DFT results

With HISS + transition-state theory with a kT/h prefactor, we obtain for an O vacancy near the interface of orthorhombic HfO2(100) on amorphous SiO2 (0.3 Å into the orthorhombic HfO2 from interface 1, total charge 0, reaction: the O vacancy + H2 → 2 H on its cations) (remark: one path at one site in one model; the bonds that change differ from those named; not checked against measurements) a decadic logarithm of the forward rate constant in 1/s, corrected for zero-point energy, at 125 °C of -5.9, a decadic logarithm of the forward rate constant in 1/s, corrected for zero-point energy, at 400 °C of 2.0, a log10 k_−1 (k_−1 in s⁻¹, reverse step, ZPE-corrected) at 125 °C of -11.6 and a log10 k_−1 (k_−1 in s⁻¹, reverse step, ZPE-corrected) at 400 °C of -1.4.

Calculations on near-interface Si dangling bond (back bonds: 2 Si, 1 O) in SiO2 on Si(001) (1.2 Å into the Si from interface 1, total charge 0, reaction: Si-Cl + H2O → Si-OH + HCl) with r2SCAN+rVV10 + transition-state theory with a kT/h prefactor (remark: one path at one site in one model; an end point may not be fully relaxed; not checked against measurements) yield a decadic logarithm of the forward rate constant in 1/s, corrected for zero-point energy, at 125 °C of -0.9 and a decadic logarithm of the forward rate constant in 1/s, corrected for zero-point energy, at 400 °C of 5.0.

Calculations on a Si dangling bond (backed by one Ge, one O and one Si) near the interface of HfO2/SiO2 on Si0.75Ge0.25(001) strained to Si (0.6 Å into the Si0.75Ge0.25 from interface 1, the upper (001) face of Si0.75Ge0.25 against SiO2, total charge -1, reaction: Si-H + H in a bond of the channel → bare Si + H2) with r2SCAN + transition-state theory with a kT/h prefactor (remark: one path at one site in one model; the bonds that change differ from those named; only one step of a longer route, starting from an intermediate; the same calculation in HSE06 missed its lab check) yield a decadic logarithm of the forward rate constant in 1/s, corrected for zero-point energy, at 125 °C of 0.4, a decadic logarithm of the forward rate constant in 1/s, corrected for zero-point energy, at 400 °C of 5.7, a log10 k_−1 (k_−1 in s⁻¹, reverse step, ZPE-corrected) at 125 °C of 4.6 and a log10 k_−1 (k_−1 in s⁻¹, reverse step, ZPE-corrected) at 400 °C of 8.2.

Calculations on a Ge dangling bond (backed by two Si and one Ge) near the interface of SiO2 on relaxed Si0.5Ge0.5(001) (1.4 Å into the Si0.5Ge0.5 from interface 1, total charge 0, reaction: Ge• + HF → Ge-F + H) with LC-ωPBE + transition-state theory with a kT/h prefactor (remark: one path at one site in one model; the released atom ends up bonded, not free; not checked against measurements) yield a decadic logarithm of the forward rate constant in 1/s, corrected for zero-point energy, at 125 °C of -9.0, a decadic logarithm of the forward rate constant in 1/s, corrected for zero-point energy, at 400 °C of 0.2, a log10 k_−1 (k_−1 in s⁻¹, reverse step, ZPE-corrected) at 125 °C of -3.3 and a log10 k_−1 (k_−1 in s⁻¹, reverse step, ZPE-corrected) at 400 °C of 3.5.

Calculations on a Ga DB (As_2O back-bonded) near Al2O3/In0.5Ga0.5As(001) with cation termination (0.5 Å into the In0.5Ga0.5As from interface 2, the lower cation-terminated (001) face of In0.5Ga0.5As against Al2O3, total charge 0, reaction: Ga• + H2S → Ga-SH + H) with RPBE + transition-state theory with a kT/h prefactor (remark: one path at one site in one model; the released atom ends up bonded, not free; not checked against measurements) yield a decadic logarithm of the forward rate constant in 1/s, corrected for zero-point energy, at 125 °C of 2.8 and a decadic logarithm of the forward rate constant in 1/s, corrected for zero-point energy, at 400 °C of 7.2.

With HISS + transition-state theory with a kT/h prefactor, we obtain for near-interface Ge dangling bond (back bonds: 2 Ge, 1 O) in Al2O3 on Ge(001) (0.3 Å into the Ge from interface 2, the lower (001) face of Ge against Al2O3, total charge 0, reaction: Ge-H + H2O → Ge-OH + H2) (remark: one path at one site in one model; not checked against measurements) a decadic logarithm of the forward rate constant in 1/s, corrected for zero-point energy, at 125 °C of -9.7, a decadic logarithm of the forward rate constant in 1/s, corrected for zero-point energy, at 400 °C of -0.2, a log10 k_−1 (k_−1 in s⁻¹, reverse step, ZPE-corrected) at 125 °C of 1.5 and a log10 k_−1 (k_−1 in s⁻¹, reverse step, ZPE-corrected) at 400 °C of 6.4.

With r2SCAN + transition-state theory with a kT/h prefactor, we obtain for a Si dangling bond (backed by three Si, a centre of the Pb family) near the interface of HfO2/SiO2 on a Si(110) substrate (0.6 Å into the Si from interface 4, the lower (110) face of Si against SiO2, total charge 0, reaction: Si• + H2 → Si-H + H) (remark: one path at one site in one model; the released atom ends up bonded, not free; the same calculation in HSE06 missed its lab check) a decadic logarithm of the forward rate constant in 1/s, corrected for zero-point energy, at 125 °C of 3.1, a decadic logarithm of the forward rate constant in 1/s, corrected for zero-point energy, at 400 °C of 7.3, a log10 k_−1 (k_−1 in s⁻¹, reverse step, ZPE-corrected) at 125 °C of 4.3 and a log10 k_−1 (k_−1 in s⁻¹, reverse step, ZPE-corrected) at 400 °C of 8.0.

Calculations on a Si dangling bond (backed by three C) near the interface of SiO2 on 4H-SiC(11-20) (0.8 Å into the 4H-SiC from interface 1, total charge 0, reaction: Si-H + HF → Si-F + H2) with r2SCAN+rVV10 + transition-state theory with a kT/h prefactor (remark: one path at one site in one model; not checked against measurements) yield a decadic logarithm of the forward rate constant in 1/s, corrected for zero-point energy, at 125 °C of -10.3, a decadic logarithm of the forward rate constant in 1/s, corrected for zero-point energy, at 400 °C of -0.6, a log10 k_−1 (k_−1 in s⁻¹, reverse step, ZPE-corrected) at 125 °C of -3.9 and a log10 k_−1 (k_−1 in s⁻¹, reverse step, ZPE-corrected) at 400 °C of 3.2.